First-principles data

## a-SiO2 with OH coverage of 4.1 nm⁻², surface O atom (bonded to H and Si, and to Ta of the adsorbate; donating an H bond to O; 0.1 Å below the adsorbate-free surface's top heavy atom) beside intact adsorbed TaCl5, surface coverage 0.69 nm⁻²
r2SCAN on r2SCAN+rVV10 geometries results
remark: one small patch, and a learned potential made the glass; the surface is metastable, as it has a lower form
Bader charge of O (ground state): -1.51 e
Bader charge of O (with the core hole, counting its charge): -0.90 e